compound; symmetry; functional; Bader partial charge averaged over Co sites [e]; Bader partial charge averaged over Ni sites [e]; Bader partial charge averaged over P sites [e]
NiCoP; No. 62; r²SCAN; 0.34; 0.09; -0.43